| compound | theory | remark | thermochemical threshold energy at 0 K [eV] |
|---|---|---|---|
| gas-phase dissociative electron attachment e⁻ + GeMe3(OMe) → GeMe3 + OCH3⁻ | B2GP-PLYP-D3(BJ)//ωB97X-D3(BJ) | not checked against measurements | 2.55 |